First-principles data

crystal & space group & case & method & remark & result \\
\hline
cadmium lead arsenide CdPb$_2$As$_2$ & R$\bar{3}$m & (0001) surface plane & r2SCAN+rVV10 & - & work function 3.86 eV \\
Co2Al2S5 & C2 & - & DFT-r2SCAN & - & density 3.06 g/cm³; energy above competing phases 25 meV/atom; cohesive energy 4.40 eV/atom \\
nickel iron osmium oxide Ni$_2$FeOsO$_6$ & R3 & (01$\bar{1}$5) surface plane & r2SCAN+U & may be polar & surface energy 1.55 J/m2 \\
GeTaWS$_7$ & P1 & - & r2SCAN+rVV10 & - & calculated band gap 0.46 eV \\